Calculated properties

rev-vdW-DF2 run on 3-hexyne adsorbed on bare Mo(110), 0.89 intact molecules per nm² finished: shortest C_ads–Mo_surf bond distance = 2.15 Å